Computed values

Within PET-OMat-S (machine-learned potential), CrPt5 (space group P4/mmm, No. 123) is found to have an E_f of -0.1 eV per atom.